First-principles data

Mn2SbCl (space group P3m1, trigonal), at the lattice parameters of Mn2AsCl by DFT (PBEsol) => mean distance to the nearest neighbour 2.508 Å, mean distance from the Sb site to its 4 nearest neighbours 2.634 Å
Cd2Zn3S4Se (space group R3m, rhombohedral), -3.6% equibiaxial strain in (0001), other strain components zero by DFT (PBEsol) => mean distance to the nearest neighbour 2.339 Å, shortest distance from S to its first shell of neighbours 2.270 Å, longest distance from S to its first shell of neighbours 2.447 Å